We ran r2SCAN on r2SCAN+rVV10 geometries on the reaction Si-N + HF → Si-F + H-N of one molecule with one Si-N bond in amorphous-phase Si4O5N2 (at one 1.73 Å bond picked as typical, with the attacked Si bonded to 2 O and 2 N, and the leaving N to 3 Si at angles of 107° and 129° to the bond) (remark: the same calculation in r2SCAN+rVV10 missed its lab check on reaction energies; a learned potential made the glass; the attacked bond doesn't fully break) and found that its ΔE_rxn (vs. free molecule + empty glass, negative = favourable) is 0.43 eV.
When the reaction O-MoCl2(OH)2* + H2O → O-MoCl(OH)3* + HCl (co-reactant's ligand exchange; following O-H* + MoCl5 → O-MoCl4* + HCl and then O-MoCl4* + H2O → O-MoCl3(OH)* + HCl and then O-MoCl3(OH)* + H2O → O-MoCl2(OH)2* + HCl; the grafted Mo is bonded to one O of the surface) on α-cristobalite SiO2(101) with 4.9 single silanols per nm² (1.63 nm² cell) is calculated with ωB97M-V//r2SCAN+rVV10 (remark: not checked against measurements; other bonds change too), the E_rxn (separated products vs. separated reactants) is 0.19 eV, the ΔE_rxn from the separated reactants to the adsorbed products, prior to desorption is -0.11 eV and the energy required to desorb the gaseous product is 0.31 eV.